With GGA-PBEsol, we obtain for the (001) surface of YCrO3 (Pnma) (10.4 Å film) (remark: not the ground state) a surface energy of 1.65 J/m².
Calculations on a neutral strontium-on-barium antisite (Sr_{Ba}) in ordered Ba0.5Sr0.5Al2 (F-43m) (24-atom cell, from the pure elements) with vdW-DF2 yield a formation energy of -0.22 eV.
With SevenNet-0+D3(BJ) (machine-learned potential), we obtain for Ge1 Te4 Ti1 (Cmc2_1) a formation energy of -0.41 eV per atom.
With GGA-PBEsol, we obtain for the (100) facet of hafnium nickel germanide (HfNiGe2) (Pmn2_1) (5.8 Å film) a surface energy of 1.46 J/m².
Calculations on germanium incorporated on the gallium sublattice (Ge_{Ga}) (14-fold site) in Ir-Pt-Ga compound Ir3PtGa4 (P4/mmm) (1 in 16) with r²SCAN yield a density of states within about 0.4 eV of the Fermi level of 0.241 states/eV per atom.
With r²SCAN, we obtain for the (100) facet of Rh-Cu compound RhCu3 (I4/mmm) (3.7 Å film) a density of states within about 0.2 eV of the Fermi level of 0.723 states/eV per atom.
With SevenNet-l3i5 (machine-learned potential), we obtain for a neutral Ta vacancy (site 2 of 2) in HfTa2Nb3C6 (P3m1) (48-atom cell, from the pure elements) a formation energy of 4.51 eV.
With GGA-PBEsol, we obtain for chlorine incorporated on the sulfur sublattice (Cl_{S}) in scandium sulfide (Sc2S) (P6_3mc) (1 in 8) (remark: doubtful: the average over energy may be far from the value at the Fermi level itself, and can even change the other way) a density of states within about 0.4 eV of the Fermi level of 0.944 states/eV per atom.